Simulation summary

Task: estimate the r2SCAN+rVV10 result for an O vacancy with added 2 H near the interface of amorphous HfO2 on monolayer WSe2 (d_int = 2.0 Å (in a-HfO2, from interface #1)) (remark: one site in one model; shallow levels aren't counted; the passivant doesn't stay bonded at the defect; a nearby site is lower; a lower state of another sort isn't counted).
Answer: energetically favoured charge state with the Fermi level at the valence-band maximum of single-layer WSe2 4 e and q_stable (EF = E_CBM of monolayer WSe2) 0.00 e